{"compound": "HfO2 (hafnium(IV) oxide)", "space_group": "Pca2_1, orthorhombic", "system": "Ta_Hf–Y_Hf, charge +1, spin 1/2, about C1 symmetry, nucleus: O with 2 Hf at 2.11 to 2.15 Å, 1 Y at 2.37 Å and 1 O at 2.38 Å, with the most spin", "method": "HSE06", "remark": "the electron may be partly the host's own", "site-projected net spin of p character (PAW sphere) [electrons]": 0.554}